| Formula | Case | Method | Remark | Vertical transition level relative to the valence band maximum of In0.5Ga0.5As, q = -1 → -2 [eV] | E(q = -2, geometry of q = -1) − E(q = -2, relaxed geometry) [eV] | Configuration coordinate displacement ΔQ for the -1/-2 transition [amu^½ Å] |
|---|---|---|---|---|---|---|
| interstitial O in the near-interface region of the Al2O3/As-terminated In0.5Ga0.5As(001) system | 3.1 Å into the In0.5Ga0.5As from interface 1, the upper As-terminated (001) face of In0.5Ga0.5As against Al2O3, bonded to 1 As + 1 Ga at charge 0, bonded to 1 Al + 1 Ga at charge -2 | HSE06 | one site in one model; a metastable level; not converged with the cell's size; its depth differs with its charge; this method missed its lab check; includes rebonding | 1.09 | 0.62 | 13.4 |